Simulation summary

crystal & symmetry & case & method & remark & result \\
\hline
SiC & P6$_3$mc & (3,2) SF on the (0001) plane, 4H, Zhdanov sequence along the outward normal of the Si face & HSE06 on r2SCAN geometries & not checked against measurements & fault energy 0.9 mJ/m² \\
a-In-Ga-Zn-O (In:Ga:Zn = 1:1:2) containing an H_i defect & - & mean across sites & DD-PBE0 & a learned potential made the glass; not checked against measurements; some of its traps are shallow in r2SCAN, and may ionise in a larger cell & energy as a hydroxyl beside two trapped electrons less that as a hydride (charge -1) -0.38 eV \\
SiBr$_3$Cl on the Si-terminated C49-TiSi$_2$(021) surface (a < c < b) & - & - & detailed balance with unit sticking on rev-vdW-DF2 & this method missed its lab check on binding energies & log10 of the desorption rate constant in s⁻¹ (200 °C) 13.0; log10 of the desorption rate constant in s⁻¹ (300 °C) 13.6; log10 of the desorption rate constant in s⁻¹ (400 °C) 14.0 \\
a-InGaZnO (In:Ga:Zn = 1:4:1) & - & Ga atom (neighbours O at 1.81, 1.88, 1.93 and 1.95 Å; H at 2.13 Å; nearest metal Ga at 2.86 Å; 2.13 Å from the defect) at interstitial H (charge 0; as H on metal; nearest metals Zn at 1.7 Å, Ga at 2.1 Å, Ga at 2.6 Å, Ga at 2.7 Å and Ga at 3.1 Å) & LAK on r2SCAN geometries & a learned potential made the glass; this form is never the stable one in HSE06 & net s spin on the atom (in its PAW sphere) -0.005 electrons; net p spin on the atom (in its PAW sphere) -0.004 electrons; net d spin on the atom (in its PAW sphere) 0.006 electrons \\
(101)-oriented α-cristobalite SiO$_2$ with 4.9 single surface silanol groups per square nanometer & - & etch step (*O)2TiF2 + HCl(g) → (*O)TiClF2 + *OH (HCl breaking the Ti-O back bond; once the site has reacted with 1 HF; Ti in place of the reacting Si atom; the site also has a dative bond to *OH), 1.63 nm² slab model & r2SCAN+rVV10 & charges from the smooth valence density & total Bader charge of the atoms that came from the gas (with the products adsorbed) 0.14 e \\
Si dangling bond back-bonded to two Si and one O near the SiO$_2$/Si(001) interface & - & 1.2 Å into the Si from interface 1, total charge 0, reaction: Si-H + HF → Si-F + H2 & HSE & one path at one site in one model; not checked against measurements & reverse barrier 2.34 eV \\
amorphous Al$_2$O$_3$ surface with an OH density of 7.2 nm⁻² & - & reaction O-H* + RuCpEt(CO)2 → O-RuEt(CO)2* + CpH (RuCpEt(CO)2 = dicarbonyl(cyclopentadienyl)(ethyl)ruthenium), cell footprint 1.11 nm², gas pressure set to 10 Pa & transition-state theory on rev-vdW-DF2//r2SCAN+rVV10 & this method missed its lab check on sticking probabilities; a higher saddle may lie on the way; includes a surface proton's move; one patch of a glass that a learned potential made; the slab has a lower form & Arrhenius activation energy of the reaction from the adsorbed state (250 °C) 1.19 eV; log10 of the rate constant of the reaction from the adsorbed state in s⁻¹ (250 °C) 1.2 \\
3R-MoS$_2$ & R3m & In$_{\mathrm{Mo}}$, chemical potentials referenced to the elemental phases & HSE & a hybrid suits this metal reservoir poorly; not checked against measurements & formation energy with Fermi level in mid gap 5.17 eV; most stable charge with Fermi level in mid gap -1 e; formation energy with Fermi level at valence band top (charge 0) 5.49 eV; formation energy with Fermi level at valence band top (charge -1) 5.84 eV; formation energy with Fermi level at valence band top (charge -2) 6.65 eV; formation energy with Fermi level at valence band top (charge -3) 7.91 eV \\
gaseous SiOI2 & - & name: diiodooxosilicon & B2GP-PLYP-D3(BJ)//ωB97X-D3(BJ) & not checked against measurements & vertical electron affinity 0.78 eV; adiabatic electron affinity 2.14 eV; anion vertical detachment energy 3.01 eV \\
gaseous Ru(allyl)2 & - & name: bis(allyl)ruthenium & ωB97M-V//ωB97X-D3(BJ) & - & Ru 4d share of the extra electron's orbital in the relaxed anion 78 %; Ru 5s share of the extra electron's orbital in the relaxed anion 11 %; C 2p share of the extra electron's orbital in the relaxed anion 8 %; root-mean-square radius of the extra electron's orbital in the relaxed anion 1.4 Å \\
initially bare Al(100), after adsorbing 0.8 H per nm² & - & 1.27 nm² cell & r2SCAN+rVV10 & - & number of broken back bonds in the cell 0.0 \\
diamond cubic Si & - & nearest-neighbor B$_{\mathrm{Si}}$–Te$_{\mathrm{Si}}$ pair, charge 0, Cs but nearly C3v symmetry, local vibrational mode: the 2nd highest of 2 & PBEsol at r2SCAN's lattice & - & harmonic wavenumber (64-site cell, one k-point) 615 cm-1 \\
tetragonal (P42/nmc) Hf0.5Zr0.5O2 with Sc on 6.25% of the cation sites and compensating vacancies on 1.56% of the O sites & - & clamped to the polar phase's (111) plane at 0% biaxial strain, in its own lowest orientation, one quasi-random Hf15Zr15Sc2O63 cell & HSE06 on r2SCAN+rVV10 geometries & not checked against measurements & highest filled level relative to the polar Pca21 film's (aligned at the anions) -0.13 eV; lowest empty level relative to the polar Pca21 film's (aligned at the anions) 0.52 eV \\
H-covered In0.5Ga0.5P(001)-2×2 & - & band of the scissor of PH2 bonded to P (one mode per cell) at the reacting site after the step PH3(g) + H* → PH2* + H2(g) (at a surface P atom; with one H on each dimer), A$_{cell}$ = 1.3 nm² & r2SCAN+rVV10 & not checked against measurements; the product may have lower forms & infrared intensity (per cell, field normal to the surface) 6.9 km/mol \\
imidazole adsorbed on TiN(111), with a full layer of NH in the places of the next N & - & intact molecule, surface coverage 1.08 nm^-2 & rev-vdW-DF2 & not checked against measurements; an idealized termination & adsorption energy (negative if bound) -0.37 eV \\
gaseous PtBr4 & - & name: platinum tetrabromide & PBE0-D3(BJ)//ωB97X-D3(BJ) & not checked against measurements; a ground state's spin is unsure & vertical ionization energy 9.65 eV; adiabatic ionization energy 9.45 eV; vertical electron affinity 4.51 eV; adiabatic electron affinity 4.59 eV \\
unmodified copper (100) & - & ordered monolayer of the thiol C10H5F17S (R-SH → RS* + ½ H2, R = 1H,1H,2H,2H-perfluorodecyl), coverage 2.25 molecules nm⁻², 1 per surface cell & optB88-vdW on rev-vdW-DF2 geometries & not checked against measurements; without the metal adatoms that real thiolates bind & reaction energy per molecule (from the uncoated surface and the gas, negative if favourable) -2.44 eV \\
aqueous-phase Si–H scission of Si(OH)$_2$F-H by the HF$_2$⁻ ion & - & plus 3 explicit H2O, etchant conc. 1 M, proceeding associatively & DLPNO-CCSD(T)/CBS//B3LYP-D4 plus ωB97M-V/SMD solvation & this method missed its lab check & Gibbs energy of the reactant complex relative to the separated reactants (25 °C) 8.8 kJ/mol; Gibbs energy of the first transition state relative to the separated reactants (Si-F forms, 25 °C) 22.4 kJ/mol; Gibbs energy of the intermediate relative to the separated reactants (adduct, 25 °C) 4.6 kJ/mol; Gibbs energy of the second transition state relative to the separated reactants (Si-H breaks and H transfer, 25 °C) 59.2 kJ/mol; Gibbs energy of the product complex relative to the separated reactants (25 °C) -104.1 kJ/mol \\
gaseous GeMe3(tBu) & - & name: (tert-butyl)trimethylgermane & ωB97X-D3(BJ) & - & zero-point energy 6.324 eV \\
bare Ru(0001) slab & - & reaction Ru(tmm)(CO)3 → Ru(tmm)(CO)2* + CO* (Ru(tmm)(CO)3 = tricarbonyl(trimethylenemethane)ruthenium) at a full inhibitor layer of N,N-dimethylaniline (bound by PhNMe2 → C8H10N* + ½ H2; 1.9 per nm²), cell footprint 1.57 nm², gas pressure set to 10 Pa & transition-state theory on r2SCAN+rVV10 & not checked against measurements; from a constrained structure, not a true saddle; the inhibitors move aside, over an unknown barrier; the top may be a constrained point on the way into the layer; with estimated vibrations & log10 of the net rate per site in s⁻¹, ignoring competing reactions (150 °C) -8.4; log10 of the net rate per site in s⁻¹, ignoring competing reactions (250 °C) -7.0; log10 of the net rate per site in s⁻¹, ignoring competing reactions (350 °C) -6.1 \\
Hf on Mo's site in free-standing monolayer 2H-MoTe2 & - & - & r2SCAN+rVV10 & - & most stable charge with Fermi level in mid gap -1 e \\
gaseous BO2 & - & name: boron dioxide & ωB97X-D3(BJ) & - & zero-point energy 0.193 eV \\
Zn adatom overlayer on Rh(111) & - & lateral cell area: 1.01 nm² & optB88-vdW//rev-vdW-DF2 & not checked against measurements; at best metastable in rev-vdW-DF2; lies above a mixture of thinner and denser layers in rev-vdW-DF2 & mean adsorption energy per adsorbate (negative if bound) (17.9 per nm²) -1.58 eV \\
MoSi$_2$ & I4/mmm & suspended (001)-oriented film, 0.78 nm in thickness,, 6 atomic planes, both surfaces ending in Si 1.29 Å above the adjacent Mo plane as cut, ordered H overlayer adsorbed on the upper surface at a coverage of 9.7 atoms nm⁻² & r²SCAN & this method missed its lab check on elements' work functions & work function (mean of the top and bottom faces) 4.66 eV \\
gas-phase dissociative ionization e⁻ + BMe(NMe2) → B(NMe2)⁺ + CH3 + 2 e⁻ & - & - & CCSD(T)//ωB97X-D3(BJ) & not checked against measurements & thermochemical threshold energy at 0 K 11.23 eV \\
gaseous Ni(C2Me2)(CO)2 & - & name: (2-butyne)dicarbonylnickel & B2GP-PLYP-D3(BJ)//ωB97X-D3(BJ) & not checked against measurements; the double hybrid and the other functionals disagree & vertical ionization energy 9.24 eV; adiabatic ionization energy 8.76 eV \\
SiHOC(CH3)(CHC(CH3)(O)) adsorbed on Co/Si-terminated CoSi(100) & - & - & rev-vdW-DF2 & this method missed its lab check & formation energy (against CH4(g), H2O(g), SiH4(g) and H2(g)) 2.70 eV \\
Ta$_2$O$_5$ etching by aqueous HF$_2$⁻ plus NH$_4$⁺ (cluster TaO(OH)$_2$-OTaO(OH)$_2$, Ta-O bond broken) & - & route starting with metal binding of the new group, in 1 M pre-associated etchant with 3 extra explicit solvent waters & LC-ωPBE-D3(BJ)/SMD//B3LYP-D4 & this method missed its lab check; rough, as its top isn't a saddle; the metal has fewer neighbors than in many solids, so may react far more easily than its film; the metal may hold too few waters; ωB97M-V's barriers on metals are below measured ones; forms with a further bridge, which can be much lower, were left out & Gibbs energy barrier at 25 °C (largest rise from the reactants or any minimum reached first) 70.0 kJ/mol; log10 of the Eyring rate per bond in s⁻¹ (25 °C, 1 mol/L of preassociated etchant) 0.5 \\
H2S adsorbed on bare In0.5Ga0.5As(110) & - & coverage 0.69 per nm², intact & RPA@PBEsol//r2SCAN+rVV10 & this method missed its lab check; the alloy is an ordered stand-in & adsorption energy (negative if bound) -0.61 eV \\
the Si vacancy on Rh/Si-terminated MnP-type RhSi(010) & - & ideal cut & RPBE & not checked against measurements & effective formation energy (against the bulk, stoichiometric crystal at 300 °C) 0.66 eV \\
N_O in amorphous In-Ga-Zn-O (In:Ga:Zn = 1:3:2) & - & in place of an O atom that had three Ga nearest neighbors at 1.87, 1.87 and 1.88 Å & HISS & a learned potential made the glass; not checked against measurements, and a related check on crystals missed; a single hole may be bound too weakly; one site in one model & transition level below conduction band (+1/0) 2.43 eV; transition level below conduction band (0/-1) 1.32 eV; transition level above valence band (+1/0) 1.41 eV; transition level above valence band (0/-1) 2.53 eV \\
gas-phase reaction GaI3 + H2O → GaI2(OH) + HI & - & - & PBE0-D3(BJ) & not checked against measurements; the saddle lies below the separated products; the barrier from the reactants' complex may be much higher & activation enthalpy at 298 K (one step, from separated reactants) 55.6 kJ/mol; activation entropy at 298 K and 1 bar (one step, from separated reactants) -131 J/(mol K) \\